DFT-r2SCAN predicts that an In atom (bonded to 6 O; 3.26 Å from the defect) at interstitial H (charge -1; as a hydroxyl; nearest metals Ga at 2.3 Å, In at 2.8 Å, In at 2.9 Å, In at 3.2 Å and In at 3.3 Å) in am-InGaZnO<sub>4</sub> (remark: such values missed their lab check, which had only other elements; a learned potential made the glass; it may ionize in a larger cell; metals trap two of the electrons, and in HSE06 such forms are almost never as stable as charge +1) has a ¹¹⁵In nuclear quadrupole coupling constant (C_Q) of -143 MHz and a quadrupolar asymmetry parameter η<sub>Q</sub> of 0.81.